DFT results

hybrid DFT (HSE06) predicts that the point defect Li_Hg (site 2 of 2) in Hg2SnSiAs4 (space group I-4) (1 in every 8 substituted) (remark: doubtful: it includes the strain energy of another functional's geometry) has a substitution energy of -0.5 eV.